Calculated properties

Crystal; Symmetry; System; Theory; Result; experiment
monoclinic SnGe4Se5; Cm; -2% biaxial strain in the (001) plane; PBEsol; "lattice constant a 6.749 Å; lattice constant b 19.53 Å; lattice constant c 4.069 Å; density 5.951 g/cm³; mean distance to the nearest neighbour 2.655 Å; shortest distance from Se to its first shell of neighbours 2.637 Å"; -
orthorhombic PtPdGeSi; Pmn21; -1% uniaxial strain along [001]; PBE; "lattice constant a 3.628 Å; lattice constant b 5.756 Å; lattice constant c 6.094 Å; density 10.50 g/cm³; mean distance to the nearest neighbour 2.492 Å; shortest distance from Si to its first shell of neighbours 2.439 Å"; -
TaIrAl2; I-4m2; -2.4% uniaxial strain along [110]; PBEsol; "lattice constant a 3.821 Å; lattice constant c 8.188 Å; density 11.87 g/cm³; mean distance to the nearest neighbour 2.668 Å; shortest distance from Al to its first shell of neighbours 2.668 Å; longest distance from Al to its first shell of neighbours 2.800 Å"; -
monoclinic SnPtS2Se2; Pm; -; PBE+D3(BJ); "lattice constant a 6.415 Å; lattice constant b 3.709 Å; lattice constant c 10.81 Å; density 6.919 g/cm³; mean distance to the nearest neighbour 2.540 Å; β of the conventional cell 90.04 °"; -
white tin (tin); -; -3% biaxial strain in the (001) plane; PBE; "lattice constant a 5.754 Å; lattice constant c 3.293 Å; density 7.231 g/cm³; mean distance to the nearest neighbour 2.992 Å; shortest distance from Sn to its first shell of neighbours 2.992 Å; longest distance from Sn to its first shell of neighbours 3.293 Å"; "unstrained Sn (white tin (β, body-centred tetragonal), I41/amd): density 7.3 g/cm³; unstrained Sn (β (white tin), body-centred tetragonal, I41/amd): a = 5.831, c = 3.181 Å"
rhombohedral Mg2CdZn2O5; R3m; -; PBE; "lattice constant a 3.320 Å; lattice constant c 41.32 Å; density 4.695 g/cm³; mean distance to the nearest neighbour 2.008 Å; shortest distance from Cd to its first shell of neighbours 2.175 Å; longest distance from Cd to its first shell of neighbours 2.236 Å"; -
PtPdNi2Si4; Pm; +1% biaxial strain in the (010) plane; LDA; "lattice constant a 5.337 Å; lattice constant b 3.379 Å; lattice constant c 5.837 Å; density 8.380 g/cm³; mean distance to the nearest neighbour 2.314 Å; shortest distance from Pd to its first shell of neighbours 2.416 Å"; -
tetragonal NbZr3O8; P-4m2; at 1.5 GPa; PBEsol; "lattice constant a 3.566 Å; lattice constant c 10.20 Å; density 6.334 g/cm³; mean distance to the nearest neighbour 2.067 Å; shortest distance from O to its first shell of neighbours 2.044 Å; longest distance from O to its first shell of neighbours 2.583 Å"; -